- Ga3In3P5As [Cm, no. 8], (1+1) SL: revPBE theoretical energy gap 0.74 eV